Computed values

formula & case & theory & remark & result \\
\hline
NbOI2-structured monolayer NbOCl2 & ε = +4% along the halide-bridged direction, metal-oxygen chain axis held fixed, relaxed from a polar initial structure & HSE06 on r2SCAN+rVV10 geometries & not checked against measurements & valence band maximum relative to the vacuum above (at X) -6.626 eV; Y-valley conduction band edge Ec relative to the vacuum level on the upper side -4.937 eV \\
SnSe2-supported ZrSSe layer (S-Zr-Se upward) in AbC BaC registry & sites labeled bottom to top, uppercase for anions and lowercase for cations, strained to the same lattice parameter & LDA & not checked against measurements & valence band edge Ev relative to the vacuum above the top surface -6.074 eV; CB edge position vs. top vacuum level -5.506 eV \\
1L-HfSe2 on polar 1L-CuBiP2Se6 & √3×√3/1×1 supercell, twist angle 30°, polar layer strained to match, its polarization pointing away from HfSe2, which is on its Cu-free side & r2SCAN+rVV10 & not checked against measurements & valence band maximum relative to the vacuum above, at Γ in the supercell's folded zone -5.918 eV; contribution of layer 1 from the bottom to the valence band maximum 2 %; contribution of layer 2 from the bottom to the valence band maximum 98 %; EC − E_vac,top at M (supercell folded Brillouin zone) -4.969 eV; layer 1 contribution to the CBM (layers counted from the bottom) 2 %; layer 2 contribution to the CBM (layers counted from the bottom) 98 % \\
bilayer of H-WSTe (S-W-Te from the bottom) in AbA BaB stacking & stacking listed bottom to top, anions in uppercase & rev-vdW-DF2 & not checked against measurements; rough, as the gap is nearly or fully closed & valence band edge Ev relative to the vacuum above the top surface -3.343 eV; CB edge position vs. top vacuum level -3.265 eV \\